When the reaction Ge-H* + Si2Cl6 → Ge-Cl* + SiH(SiCl3)Cl2 (ligand's swap with surface hydrogen; SiCl3 = trichlorosilyl) on 2×1-reconstructed Ge(100) with each dimer atom terminated by one H (surface supercell of 1.28 nm²) is calculated with r²SCAN+rVV10, the ZPE(TS) − ZPE(adsorbed state) is -0.01 eV, the zero-point vibrational contribution to the energy of the activated complex, relative to the separated reactants is 0.00 eV, the ZPE correction to the adsorption energy of the unreacted adsorbed state is 0.02 eV and the zero-point energy correction to the reaction energy from the separated reactants to the separated products is 0.01 eV.
When the reaction O-Fe(C5H5)* + H2S → O-Fe(SH)* + CpH (co-reactant's ligand exchange; following O-H* + FeCp2 → O-Fe(C5H5)* + CpH; the grafted Fe is bonded to one O and one OH of the surface) on α-cristobalite SiO2(101) with 4.9 single silanols per nm² (1.63 nm² cell) is calculated with r²SCAN+rVV10, the ZPE(TS) − ZPE(adsorbed state) is -0.10 eV, the zero-point vibrational contribution to the energy of the activated complex, relative to the separated reactants is -0.02 eV, the ZPE correction to the adsorption energy of the unreacted adsorbed state is 0.08 eV and the zero-point energy correction to the reaction energy from the separated reactants to the separated products is 0.08 eV.
We ran r²SCAN+rVV10 on the etch step Cl(g) → Cl (on its neighbour Si), with the surface's C-Si (the named bond) parted (the first reaction of Cl• near the C-Si dimer bond of (*Si)2(*SiCl)CCl; C in place of the reacting Si atom) on Si(100)(2×1)-Cl, one Cl atop each dimer atom (cell area 1.18 nm²) (remark: the etchant has already bound at the start; the saddle may be that of another motion) and found that its zero-point correction to the activation barrier (from an intermediate) is -0.03 eV.